First-principles data

According to r²SCAN, a (211)-oriented surface of CaMg8 (space group I4/mmm, no. 139) has a vacuum work function of 3.54 eV. According to r²SCAN, the (001) surface of CoMn2O4 (space group I41/amd) has a vacuum work function of 4.55 eV. According to r²SCAN, a (100)-oriented surface of Sc4C3 (space group I-43d, no. 220) has a vacuum work function of 2.52 eV. According to r²SCAN, a (011)-oriented surface of Ru2GeP (space group P21/m, no. 11) has a vacuum work function of 4.78 eV. At the r²SCAN level, the (110) surface of BiRe2O6 (space group C2/c) shows a vacuum work function of 4.57 eV. At the r2SCAN+rVV10 level, the (001) surface of La2Sn3Bi3 (space group Pmmm) shows a vacuum work function of 4.26 eV. According to r2SCAN+rVV10, a (10-14)-oriented surface of In3Se (space group R-3m, no. 166) has a vacuum work function of 3.94 eV. At the r²SCAN level, the (10-10) surface of Ta4AlC3 (space group P63/mmc) shows a vacuum work function of 3.79 eV. At the r²SCAN level, a (210)-oriented surface of B2 VFe shows a vacuum work function of 4.08 eV. According to r²SCAN, a (103)-oriented surface of CaCo2Si2 (space group I4/mmm, no. 139) (spin-unpolarized) has a vacuum work function of 3.85 eV. According to r²SCAN, a (101)-oriented surface of L10 TiGa (space group P4/mmm, no. 123) has a vacuum work function of 4.36 eV. At the r²SCAN level, a (112)-oriented surface of VMn2B4 (space group Immm, no. 71) shows a vacuum work function of 4.77 eV. According to r²SCAN, a (211)-oriented surface of Rh2CoAl (space group Fm-3m, no. 225) has a vacuum work function of 4.56 eV. At the PBEsol level, a (210)-oriented surface of cubic RhSi (space group P213, no. 198) shows a vacuum work function of 4.91 eV. At the r²SCAN level, a (101)-oriented surface of TiRhAs (space group Pnma, no. 62) shows a vacuum work function of 3.93 eV. At the PBEsol level, a (210)-oriented surface of RhBe (space group Pm-3m, no. 221) shows a vacuum work function of 4.70 eV. At the r²SCAN level, a (02-1)-oriented surface of triclinic Mn4Al11 shows a vacuum work function of 4.20 eV. At the r2SCAN+rVV10 level, a (130)-oriented surface of CaCuAl4 (space group Cmcm, no. 63) shows a vacuum work function of 4.35 eV. At the r²SCAN level, a (10-13)-oriented surface of Lu3Al (space group P63/mmc, no. 194) shows a vacuum work function of 3.41 eV. At the r²SCAN level, a (110)-oriented surface of BaSrZrNbO6 (space group F-43m, no. 216) shows a vacuum work function of 2.68 eV. According to r²SCAN, a (113)-oriented surface of YNiC (space group P42/mmc, no. 131) (spin-unpolarized) has a vacuum work function of 2.91 eV. According to r²SCAN, a (10-10)-oriented surface of Ti4GaC3 (space group P63/mmc, no. 194) has a vacuum work function of 3.90 eV. At the r²SCAN level, a (211)-oriented surface of ScAgSn2 (space group P4/mmm, no. 123) shows a vacuum work function of 4.01 eV. At the r²SCAN level, a (10-10)-oriented surface of PaPt3 (space group P63/mmc, no. 194) shows a vacuum work function of 4.66 eV.